Computed values

RhAsTe (space group Pmn2₁) by r2SCAN+rVV10 => crystal density 8.30 g/cm³, E_hull (compound itself excluded from the hull) 33 meV/atom, atomization energy per atom 4.34 eV atom⁻¹, density of states at the Fermi level 0.09 per eV per atom [experiment: RhAsTe (pyrite-type derivative): density 8.66 g/cm³ (298 K, X-ray density)]
Cs2TeF6 (space group P3m1) by r2SCAN => crystal density 4.62 g/cm³, atomization energy per atom 3.63 eV atom⁻¹